{"formula": "ordered AsSeBr0.25Cl0.25I0.5", "case": "sheet, uniaxially strained by +2.25% along a shortest lattice vector, transverse dimensions unchanged", "xc": "DFT-PBEsol", "hole effective mass (harmonic mean over directions) [m_0]": 1.110, "total energy per atom referenced to zero strain [meV atom⁻¹]": 2.511, "uniaxial stress (tension positive) [N/m]": 1.261}
{"formula": "trigonal Mg2ZnO3", "sg": "P-3m1", "case": "-0.8% uniaxial deformation along [1-100]", "xc": "DFT-PBE", "hole effective mass (harmonic mean over directions) [m_0]": 1.140, "total energy per atom referenced to zero strain [meV atom⁻¹]": 0.545, "tension-positive uniaxial stress [GPa]": -2.023}
{"formula": "Ga4AlPAs4", "sg": "Cm", "case": "+2.25% biaxial strain in the (001) plane", "xc": "DFT-PBEsol", "hole effective mass (harmonic mean over directions) [m_0]": 0.104, "total energy per atom referenced to zero strain [meV atom⁻¹]": 9.193, "average in-plane stress (tensile positive) [GPa]": 2.875}
{"formula": "Sc4InAl2GaN8", "sg": "P2/m", "case": "+1% uniaxial strain along [010]", "xc": "r2SCAN+rVV10", "hole effective mass (harmonic mean over directions) [m_0]": 0.343}
{"formula": "hexagonal Al2NP", "sg": "P-6m2", "xc": "r2SCAN+rVV10", "remark": "doubtful", "hole effective mass (harmonic mean over directions) [m_0]": 1.198}
{"formula": "rhombohedral ScGaO3", "sg": "R32", "case": "under 4 GPa", "xc": "DFT-PBE", "remark": "doubtful", "hole effective mass (harmonic mean over directions) [m_0]": 1.447}
{"formula": "K4CdAs2", "sg": "R-3m", "xc": "DFT-PBEsol", "hole effective mass (harmonic mean over directions) [m_0]": 1.876}
{"formula": "Cs2LiVO4", "sg": "Cmc21", "case": "+2% biaxial strain in the (001) plane, other dimensions held", "xc": "DFT-PBEsol", "remark": "doubtful", "hole effective mass (harmonic mean over directions) [m_0]": 7.166}
{"formula": "orthorhombic AgGaSeS", "sg": "I2_12_12_1", "case": "-1% equibiaxial strain in (001)", "xc": "GLLB-SC", "hole effective mass (harmonic mean over directions) [m_0]": 0.439}
{"formula": "sinoite (Si2N2O)", "case": "under biaxial strain of -2.4% in the (001) plane, other dimensions fixed", "xc": "PBEsol+D3(BJ)", "hole effective mass (harmonic mean over directions) [m_0]": 1.690, "total energy per atom referenced to zero strain [meV atom⁻¹]": 11.08, "average in-plane stress (tensile positive) [GPa]": -6.207}
{"formula": "tetragonal Ba2SrTi3O9", "sg": "P4mm", "case": "-0.8% equibiaxial strain in (001)", "xc": "revPBE", "hole effective mass (harmonic mean over directions) [m_0]": 1.415, "total energy per atom referenced to zero strain [meV atom⁻¹]": 1.140, "average in-plane stress (tensile positive) [GPa]": -1.770}
{"formula": "rhombohedral ordered LiTa0.5Nb0.5O3", "sg": "R3", "case": "-2.25% equibiaxial strain in (11-20)", "xc": "vdW-DF-cx", "remark": "doubtful", "hole effective mass (harmonic mean over directions) [m_0]": 2.124}